Computed values

1. Cu2Fe2O5Se2Sr3 in I4/mmm: PBEsol E_f -1.69 eV per atom
2. AgPRb2 in Cmcm: PBEsol E_f -0.31 eV per atom
3. MoSn4 in I-42m: PET-OMat-S (machine-learned potential) E_f 0.14 eV per atom
4. C2H8Cl2N4O2Zn in P-1: optB88-vdW (remark: doubtful: it includes the strain energy of another functional's geometry) E_f -0.70 eV per atom
5. Ba2CdPb7 in P-4m2: rVV10 (remark: doubtful: it includes the strain energy of another functional's geometry) E_f -0.24 eV per atom
6. Co4Pd3Ru in Cm: r²SCAN (remark: doubtful) E_f 0.09 eV per atom
7. I4Li2Mg in Cmmm: PBEsol+D3(BJ) (remark: doubtful: it includes the strain energy of another functional's geometry) E_f -1.51 eV per atom
8. S4ScY3 in Pm-3m: AM05 (remark: doubtful: it includes the strain energy of another functional's geometry) E_f -1.97 eV per atom
9. AgCo2Ir2Ni in Amm2: PBEsol E_f 0.24 eV per atom
10. Pb3Pt2 in P-3m1: HSE06 E_f -0.19 eV per atom
11. Mo3Pt5 in Pbam: SevenNet-0 (machine-learned potential) E_f -0.34 eV per atom
12. strontium dichloride (SrCl2) in P63/mmc: SCAN E_f -2.69 eV per atom [experimental value: SrCl2 (cubic, Fm-3m): formation enthalpy = -828.9 kJ/mol (298 K)]
13. Te8W5 in C2/m: MACE-MPA-0 (machine-learned potential) E_f 0.11 eV per atom
14. S2Se2Te2Zr3 in P3m1, P3m1 order with 17% unlike pairs: PET-OMAD-S (machine-learned potential) (remark: doubtful: it includes the strain energy of another functional's geometry) E_f -1.27 eV per atom
15. Ba4Sr3MgSi4 in Pm: PET-OMat-S (machine-learned potential) E_f -0.33 eV per atom
16. Co2Cu3Ni3 in Pm: rVV10 (remark: doubtful: it includes the strain energy of another functional's geometry) E_f 0.10 eV per atom
17. CaCd2O4Sn in Aem2: PBEsol E_f -1.58 eV per atom
18. C2ClFLa2N4 in Pm: N12 E_f -1.47 eV per atom
19. C2GaTa3 in P63/mmc: revTPSS (remark: doubtful: it includes the strain energy of another functional's geometry) E_f -0.68 eV per atom
20. Ag2Ba2SSe4Sn in Cm: PET-OMAD-S (machine-learned potential) E_f -0.96 eV per atom
21. Pb4SSeTe2 in C2: PBEsol E_f -0.42 eV per atom
22. Cl4Cs2I2Ta in I4/mmm: r²SCAN E_f -1.71 eV per atom
23. Cd3HgS3Te in P3m1: LDA (remark: doubtful: it includes the strain energy of another functional's geometry) E_f -0.44 eV per atom
24. Zr6SiSb2 in P-62m: HSE06 E_f -0.87 eV per atom
25. Nb2Ru6Ta3Ti in P4mm: BEEF-vdW E_f -0.37 eV per atom
26. Bi2InLa in P6/mmm: PBEsol E_f -0.55 eV per atom
27. MnCu2Ga in Fm-3m, started as Fm-3m: r²SCAN E_f -0.15 eV per atom
28. AuHgSc in P4/mmm: HSE06 (remark: doubtful: it includes the strain energy of another functional's geometry) E_f -0.57 eV per atom
29. AlGaS2Se in Cm: LDA E_f -0.89 eV per atom
30. CdHg2S2Se in R3m: WC E_f -0.38 eV per atom
31. C12H4F4Cl2Se2 in P-1: r2SCAN+D3(BJ) E_f -0.31 eV per atom
32. PdTa2Te5Se in Cm: PET-OMat-S (machine-learned potential) (remark: doubtful: it includes the strain energy of another functional's geometry) E_f -0.40 eV per atom